DFT results

Q: What does SevenNet-l3i5 (machine-learned potential) give for Ba3LaO4 (space group I4/mmm)?
A: The formation energy from the elements is -2.56 eV/atom.

Task: estimate the r²SCAN result for HK<sub>2</sub>RbTe (space group P4/mmm, no. 123).
Answer: formation energy from the elements -0.85 eV/atom

Q: What does rVV10 give for an isolated sheet of Se<sub>6</sub>TiV<sub>2</sub> (space group C2/m, no. 12) (1L)?
A: The formation energy from the elements is -0.68 eV/atom.

Q: What does GGA-PBEsol give for I<sub>2</sub>KTl (space group R-3m, no. 166)?
A: The formation energy from the elements is -1.18 eV/atom.

Q: What does SG4 give for GeS<sub>2</sub>Sc<sub>3</sub> (space group P-3m1, no. 164) (remark: doubtful: it includes the strain energy of another functional's geometry)?
A: The formation energy from the elements is -1.56 eV/atom.

Q: What does PET-OMAD-S (machine-learned potential) give for BIn<sub>3</sub>P<sub>4</sub> (space group Pmm2, no. 25)?
A: The formation energy from the elements is -0.07 eV/atom.

Q: What does GGA-PBEsol give for Ga<sub>5</sub>Mg (space group C2/m, no. 12)?
A: The formation energy from the elements is -0.06 eV/atom.

Task: estimate the HSE06 result for Ta4Ru2NiPdSn4 (space group I-4).
Answer: formation energy from the elements -0.38 eV/atom

Task: estimate the LDA result for a sheet of TaO2I (space group Cmcm) (1 layer) (remark: doubtful: it includes the strain energy of another functional's geometry).
Answer: formation energy from the elements -2.52 eV/atom

Q: What does HSE06 give for CdPb<sub>2</sub>SnTe<sub>4</sub> (space group P4mm, no. 99) (remark: doubtful: it includes the strain energy of another functional's geometry)?
A: The formation energy from the elements is -0.38 eV/atom.

Q: What does PET-OMat-S (machine-learned potential) give for CoFeMn<sub>4</sub>Pt<sub>4</sub> (space group Amm2, no. 38)?
A: The formation energy from the elements is -0.12 eV/atom.

Task: estimate the TM result for InSb2AlAs4 (space group I-4) (remark: doubtful: it includes the strain energy of another functional's geometry).
Answer: formation energy from the elements 0.19 eV/atom

Q: What does rSCAN give for Cs<sub>4</sub>S<sub>3</sub>Se<sub>2</sub>Te (space group P1, no. 1) (remark: doubtful: it includes the strain energy of another functional's geometry)?
A: The formation energy from the elements is -0.92 eV/atom.

Q: What does GGA-PBEsol give for AlAs<sub>4</sub>BGa<sub>4</sub>Sb<sub>2</sub> (space group Cm, no. 8)?
A: The formation energy from the elements is -0.14 eV/atom.

Q: What does r2SCAN+D3(BJ) give for alpha-cristobalite germanium(IV) oxide (remark: doubtful: it includes the strain energy of another functional's geometry)?
A: The formation energy from the elements is -1.74 eV/atom.
Experimentally, GeO2 (phase not stated) has a formation enthalpy of -580 kJ/mol (298 K).

Q: What does r²SCAN give for Ni<sub>3</sub>RhSe<sub>8</sub> (space group P-3m1, no. 164) (remark: doubtful: it includes the strain energy of another functional's geometry)?
A: The formation energy from the elements is -0.36 eV/atom.

Task: estimate the TM result for CoNiSnZr (space group F-43m, no. 216) (remark: doubtful: it includes the strain energy of another functional's geometry).
Answer: formation energy from the elements -0.49 eV/atom

Q: What does r²SCAN give for AuCo<sub>4</sub>Na<sub>3</sub>O<sub>8</sub> (space group Imm2, no. 44)?
A: The formation energy from the elements is -1.37 eV/atom.

Q: What does PET-MAD-S 1.6 (machine-learned potential) give for Sc2AlN3 (space group P21/m)?
A: The formation energy from the elements is -1.91 eV/atom.

Task: estimate the GGA-PBEsol result for Cu<sub>2</sub>Mo<sub>2</sub>NiPt<sub>6</sub>W (space group Amm2, no. 38).
Answer: formation energy from the elements -0.27 eV/atom

Q: What does rVV10 give for F<sub>6</sub>GaInSn (space group P3, no. 143)?
A: The formation energy from the elements is -2.40 eV/atom.

Q: What does GGA-PBEsol give for RbHgTlCl6 (space group P312)?
A: The formation energy from the elements is -1.02 eV/atom.

Q: What does r²SCAN give for Co<sub>2</sub>Fe<sub>2</sub>Mn (space group P-1, no. 2) (remark: doubtful: it includes the strain energy of another functional's geometry)?
A: The formation energy from the elements is -0.05 eV/atom.

Task: estimate the r²SCAN result for Ag<sub>4</sub>Ba<sub>3</sub>In<sub>2</sub> (space group C2/m, no. 12).
Answer: formation energy from the elements -0.35 eV/atom

Q: What does r²SCAN give for AuHfPt<sub>2</sub> (space group P4/mmm, no. 123)?
A: The formation energy from the elements is -0.88 eV/atom.

Task: estimate the TM result for Cr<sub>3</sub>Ru (space group P4/mmm, no. 123) (remark: doubtful: it includes the strain energy of another functional's geometry).
Answer: formation energy from the elements 0.13 eV/atom

Q: What does r2SCAN-L give for Co<sub>3</sub>NiPd (space group R3m, no. 160) (remark: doubtful: it includes the strain energy of another functional's geometry)?
A: The formation energy from the elements is 0.09 eV/atom.

Task: estimate the MS0 result for C<sub>7</sub>Nb<sub>2</sub>Ta<sub>4</sub>V (space group R3m, no. 160) (remark: doubtful: it includes the strain energy of another functional's geometry).
Answer: formation energy from the elements -0.46 eV/atom

Task: estimate the HSE06 result for CdSnYb (space group P-62m, no. 189) (remark: doubtful: it includes the strain energy of another functional's geometry).
Answer: formation energy from the elements -0.53 eV/atom

Task: estimate the LDA result for MgSnSi2O6 (space group R3) (remark: doubtful: it includes the strain energy of another functional's geometry).
Answer: formation energy from the elements -2.66 eV/atom

Q: What does GGA-PBEsol give for MgPdAu6 (space group I4/mmm)?
A: The formation energy from the elements is -0.26 eV/atom.

Task: estimate the WC result for AgAuCu<sub>4</sub>Y<sub>6</sub> (space group I4/mmm, no. 139).
Answer: formation energy from the elements -0.35 eV/atom